{"compound": "ZrO2", "space_group": "P42/nmc", "system": "(001) surface, tetragonal structure, 15.7 Å slab, cut between atomic planes 0.56 Å apart, with O outermost on both sides, reconstructed in a cell of 3.60 × 7.20 Å, for the Zr atom 0.94 Å below the outermost atom", "method": "r²SCAN", "q_Bader [e]": 2.62, "closest Zr-O contact [Å]": 1.989}
{"compound": "BeO", "space_group": "P63mc", "system": "(0001) surface, wurtzite structure, 21.9 Å slab, with a stepped cut in a cell of 5.39 × 5.39 Å at 60°, on one of the slab's two faces, for the outermost O atom", "method": "r²SCAN", "remark": "may depend on the slab's thickness", "q_Bader [e]": -1.72, "closest O-Be contact [Å]": 1.533}
{"compound": "hexagonal zirconium diboride (ZrB2)", "space_group": "P6/mmm", "system": "(11-20) surface plane, AlB2-type structure, 15.8 Å slab, with a stepped cut in a cell of 5.49 × 7.10 Å, on one of the slab's two faces, for the Zr atom 1.51 Å below the outermost atom", "method": "r²SCAN", "q_Bader [e]": 1.60, "closest Zr-B contact [Å]": 2.473}